AgRh2Ir3Sb4Te2Se6 (P-3) | r2SCAN+rVV10 | magnetic moment per atom 0.0 Bohr magnetons per atom